Computed values

gas-phase silylation reaction Ti(CH₃CH(CH₃)O)4 + Si₂H₆ → Ti(CH₃CH(CH₃)O)3(SiH₃) + SiH₃OCH(CH₃)₂ by transition-state theory with Eckart tunneling on PW6B95-D3(BJ)//ωB97X-D3(BJ) (remark: not checked against measurements) → common logarithm of the high-pressure limiting rate coefficient in cm³ molecule⁻¹ s⁻¹ at 100 °C -27.8, common logarithm of the high-pressure limiting rate coefficient in cm³ molecule⁻¹ s⁻¹ at 200 °C -25.3, common logarithm of the high-pressure limiting rate coefficient in cm³ molecule⁻¹ s⁻¹ at 300 °C -23.7, common logarithm of the high-pressure limiting rate coefficient in cm³ molecule⁻¹ s⁻¹ at 400 °C -22.5
the aqueous half-reaction [Ru(HO2)3(H2O)3]⁺ + e⁻ ⇌ [Ru(HO2)3(H2O)3], ligand, in any protonation state: peroxide by LC-ωPBE-D3(BJ)/SMD//B3LYP-D4 with no outer waters and a literature proton hydration energy (remark: the same calculation in ωB97M-V/SMD missed its lab check; the method's mean absolute error on like measurements is 0.44 V; a structure keeps a stray imaginary mode) → standard reduction potential E° versus the standard hydrogen electrode 0.71 V
vapor-phase GeH₂ insertion into a bond of TiF₄ producing Ti(GeH₂F)F₃ by r2SCAN-D4//ωB97X-D3(BJ) (remark: the same calculation in ωB97M-V missed its lab check on transition metals' reaction enthalpies; the bond is only partly broken in the product) → ΔrH(298 K) -62.6 kJ/mol
boron nitride in F4̄3m, Crᵢ defect, neutral charge state by DFT (r2SCAN) (remark: rough, as an atom is too loosely held to be harmonic) → Cr self-force constant along the softest principal axis 58.4 eV/Å², middle eigenvalue of the on-site force-constant matrix of Cr 65.0 eV/Å², on-site spring constant k_max of chromium in the direction of greatest stiffness 65.7 eV/Å²
IrAl in Pm-3m, Zn migration by the vacancy mechanism, on Ir's site, paired with a vacancy of Ir by DFT (r2SCAN) (remark: not checked against measurements; the ideal crystal is unstable in this method; an upper bound; activation energies built on it missed their lab check) → migration energy for three-dimensional diffusion 4.91 eV, peak energy of the highest impurity–vacancy exchange step, measured from the most strongly bound impurity–vacancy pair 1.14 eV
Ga_i at the a-SiO₂/a-InGaZnO₄ interface (model no. 2), d = 0.9 Å into a-InGaZnO₄ (interface 2), coordination 5 O for charge +3 and 3 O + 1 Si for charge +1 by hybrid DFT (HSE06) (remark: one site in one model; its depth differs with its charge) → total spin moment in charge state +2 1 Bohr magnetons, nearest-neighbor distance of the Ga atom, to O, charge state +2 1.840 Å, partial charge of the gallium atom from intrinsic atomic orbitals, charge state +2 0.76 e, Hirshfeld spin population of the most spin-polarized atom, Ga, charge state +2 0.34 Bohr magnetons
amorphous Ga-Zn oxide (Ga:Zn = 2:1), Ga atom (with a share of the trapped electrons; neighbours O at 1.91, 1.95 and 2.05 Å; nearest metal Zn at 2.39 Å; 2.9 Å from the defect) at interstitial H (charge -1; as a hydroxyl; nearest metals Ga at 2.4 Å, Ga at 2.6 Å, Ga at 2.9 Å, Zn at 3.0 Å and Ga at 3.1 Å) by DFT (r2SCAN) (remark: such values missed their lab check; a learned potential made the glass; metals trap two of the electrons) → ⁷¹Ga quadrupole coupling constant (C_Q) -28.5 MHz, EFG asymmetry parameter η 0.75
interstitial H in a non-crystalline In-Ga-Zn mixed oxide (In:Ga:Zn = 4:1:1 by moles of metal), independent structural model 6 with 174 atoms by HISS + transition-state theory with r2SCAN prefactors (remark: a learned potential made the glass; the activation energy is too high, to judge by measurements) → log10 D (cm²/s) at 100 °C, q = +1 -25.3, log10 D (cm²/s) at 200 °C, q = +1 -19.9, log10 D (cm²/s) at 300 °C, q = +1 -16.3, log10 D (cm²/s) at 400 °C, q = +1 -13.8
diamond cubic silicon in Fd3̄m, Se_Si-Fᵢ, charge 0, spin 1/2, about Cs symmetry, nucleus: F with 1 Si at 1.62 Å, part of the defect, 3.13 Å from the atom with the most spin by hybrid DFT (HSE06) (remark: probably depends on the cell's size; sensitive to the k-mesh; in a test radical the isotropic part was over 25% off the all-electron value) → smallest-magnitude principal value of the ¹⁹F hyperfine tensor 15.8 MHz, middle-magnitude ¹⁹F HFC tensor principal component 16.0 MHz, ¹⁹F hyperfine A-tensor eigenvalue with the largest absolute value 28.2 MHz, core-polarization contribution to the isotropic ¹⁹F hyperfine constant -1.44 MHz
glassy GeSe₂, reaction Ge-Se + HCl → Ge-Cl + H-Se of one molecule with one Ge-Se bond, for cleavage of one 2.44 Å bond selected for a low transition-state energy, where the attacked Ge has 2 Se neighbors and the departing Se has 2 Ge neighbors, with an Ge–Se–Ge angle of 94° by r2SCAN+rVV10 (remark: this method missed its lab check on reaction energies; a learned potential made the glass; the attacked bond doesn't fully break) → ΔG_rxn (25 °C, each gas at 1 bar) 0.34 eV, ΔG_rxn (400 °C, each gas at 1 bar) 0.84 eV, ΔG_rxn (900 °C, each gas at 1 bar) 1.47 eV
glassy Al₂SiO₅, reaction Al-O + HCl → Al-Cl + H-O of one molecule with one Al-O bond, at one 1.7 Å bond picked for a low transition state and for a low product, with the attacked Al bonded to 4 O, and the leaving O to 2 Al at an angle of 126° to the bond, in the product by r2SCAN+rVV10 (remark: a learned potential made the glass; other bonds change too; the molecule falls apart with no barrier; the attacked bond doesn't fully break) → Al···O separation of the attacked centre and the leaving atom 1.88 Å, d(Al–Cl) between the attacked atom and the Cl from the molecule 2.36 Å, Cl–H distance (Cl from the molecule, H the transferred atom) 2.30 Å, distance between the leaving O and the transferred H 0.98 Å
O vacancy with added 2 H near the interface of HfO2/SiO2 on Si(001), 0.1 Å inside the amorphous SiO₂ layer from interface 1, the top (001) Si face by TASK (remark: one site in one model; shallow levels aren't counted) → stable charge q for EV ≤ EF ≤ EC of Si 0.00 e